Simulation summary

Ce3AmO8 (R-3m) by r²SCAN -> calculated band gap 0.0 eV